Simulation summary

When the (110) surface of MnNiN2 in I-42d (4.5 Å film) is calculated with HSEsol, the computed band gap is 0.00 eV.
When an atomically thin sheet of ordered In0.5Ga0.5Te in P3m1, no. 156 (number of layers: 2) is calculated with HSEsol, the computed band gap is 1.49 eV.
We ran HSE03 on Sc8Ta(001) in I4/mmm, no. 139 (film thickness 4.5 Å) and found that its computed band gap is 0.00 eV.
We ran HSE06 on K2CuNbSe4(010) in Fddd, no. 70 (film thickness 6.7 Å) and found that its computed band gap is 2.52 eV.
We ran r2SCAN on the (110) surface of Ti5Mo3 in P4/mmm (4.5 Å film) and found that its computed band gap is 0.00 eV. In experiments on bulk Ti0.625Mo0.375 (alloy, bcc, Im-3m), the band gap is 0 eV (a metal, no gap).
We ran r2SCAN+SOC on Ba2IrZn6 in P-3m1, no. 164 and found that its computed band gap is 0.00 eV.
We ran HSE06 on Mn4Al3GaGe4 in I4mm and found that its computed band gap is 0.00 eV.
When Ni3Te2Se4 in C2/m, no. 12 is calculated with PBEsol, the computed band gap is 0.00 eV.
We ran HSE06+D3 on SiGeS2 in C2 and found that its computed band gap is 1.00 eV.
When a (11-20) thin film of Y2PtTe (≈12-Å-thick layer with the outermost Pt substituted by Ir, indices in the ordered crystal's lattice basis) is calculated with PBEsol, the computed band gap is 0.00 eV.
When ordered Cd0.5Hg0.5Se(010) in Cm, no. 8 (film thickness 10.8 Å) is calculated with HSE06, the computed band gap is 1.47 eV.
When Zr2TiC2(010) in C2/m, no. 12 (film thickness 7.0 Å) is calculated with PBEsol+DMFT, the computed band gap is 0.00 eV.
When the (110) surface of Mg5Hf3 in P4/mmm (11.0 Å film) is calculated with MS0, the computed band gap is 0.00 eV.
When CsClF6 in R-3 is calculated with HSEsol, the computed band gap is 4.62 eV.
When Cu3Ge(100) in I4/mmm, no. 139 (film thickness 14.7 Å) is calculated with r2SCAN+SOC, the computed band gap is 0.00 eV.
We ran HSE06 on SrPb3Zr4Se12 in Pm, no. 6 and found that its computed band gap is 1.43 eV.